Simulation summary

We ran r²SCAN on Sr3Ag2Au3 (space group Cmcm) and found that its ε2^inter(0.5 eV) is 75, its ε2^inter(0.75 eV) is 47, its ε2^inter(1 eV) is 29, its ε2^inter(1.25 eV) is 24, its ε2^inter(1.5 eV) is 15 and its ε2^inter(2 eV) is 14.

When tetragonal Ti8Pd3Ag intermetallic (space group P4/mmm) is calculated with r²SCAN, the ε2^inter(0.5 eV) is 36, the ε2^inter(0.75 eV) is 42, the ε2^inter(1 eV) is 35, the ε2^inter(1.25 eV) is 34, the ε2^inter(1.5 eV) is 38 and the ε2^inter(2 eV) is 26.

We ran r²SCAN on Sr3Pd3Ga2 (space group Cmcm) and found that its ε2^inter(3 eV) is 7.4 and its ε2^inter(5 eV) is 3.4.

When monoclinic Bi2La4PTe (space group P2/m) is calculated with r2SCAN+rVV10, the ε2^inter(3 eV) is 10 and the ε2^inter(5 eV) is 8.8.